DFT results

| crystal | symmetry | theory | incompressibility [GPa] |
|---|---|---|---|
| triclinic W7S22 | P1, #1 | r2SCAN+rVV10 | 34 |